First-principles data

| compound | method | remark | result |
|---|---|---|---|
| TiIr3(100) [Pm-3m]/TaN(100) [Fm-3m] | r2SCAN+rVV10 | - | ideal work of separation 4.51 J m⁻²; shortest interatomic distance across the interface 2.38 Å; Φ(film) − Φ(substrate) 2.08 eV |
| BeTe(100) [F-43m]/Cu3VSe4(100) [P-43m], fit 2 | r2SCAN+rVV10 | - | ideal work of separation 0.770 J m⁻²; shortest interatomic distance across the interface 2.31 Å; interface dipole potential 1.11 eV |
| Pmn21 TaIrTe4(001) on Fm-3m Au(110), fit 4 | r2SCAN+rVV10 | - | ideal work of separation 0.982 J m⁻²; shortest interatomic distance across the interface 2.66 Å; Φ(film) − Φ(substrate) -0.620 eV |
| P63/mmc SrAgP(10-14) on C2/m SrBi2O4(100) | r2SCAN+rVV10 | - | ideal work of separation 0.464 J m⁻²; shortest interatomic distance across the interface 2.59 Å; interface dipole potential 0.580 eV |
| Ag(100) [Fm-3m]/SrAl4O7(100) [C2/c] | r2SCAN+rVV10 | this method failed a lab check: work of separation | ideal work of separation 0.605 J m⁻² |
| I4/mmm In(101) on P63/mmc Re(10-11), fit 3 | r2SCAN+rVV10 | - | ideal work of separation 2.92 J m⁻²; shortest interatomic distance across the interface 2.81 Å; Φ(film) − Φ(substrate) -1.17 eV |
| HfZrO4(001) [P21] [ferroelectric hafnia (100)]/OsAl2(001) [I4/mmm] | r2SCAN+rVV10 | - | ideal work of separation 2.44 J m⁻²; shortest interatomic distance across the interface 1.79 Å; interface dipole potential 0.681 eV |
| Bi(0001) [R-3m]/LaRh(010) [Cmcm] | r2SCAN+rVV10 | - | ideal work of separation 1.55 J m⁻²; shortest interatomic distance across the interface 2.78 Å; Φ(film) − Φ(substrate) 1.48 eV |
| F-43m BeSe(110) on R-3c LaAlO3(01-12), fit 3 | r2SCAN+rVV10 | - | ideal work of separation 1.81 J m⁻²; shortest interatomic distance across the interface 1.47 Å; interface dipole potential 2.09 eV |
| Ta2Se3(10-1) [P21/m]/TaN(11-20) [P-6m2], fit 3 | r2SCAN+rVV10 | - | ideal work of separation 1.37 J m⁻²; shortest interatomic distance across the interface 2.63 Å; Φ(film) − Φ(substrate) -0.146 eV |
| ScNiSb(100) [F-43m]/SnO(001) [P4/nmm] | r2SCAN+rVV10 | - | ideal work of separation 0.982 J m⁻²; shortest interatomic distance across the interface 2.52 Å; interface dipole potential -0.112 eV |
| Ti2AlC(0001) [P63/mmc]/InS(101) [Pnnm] | r2SCAN+rVV10 | this method failed a lab check: work of separation | ideal work of separation 3.74 J m⁻² |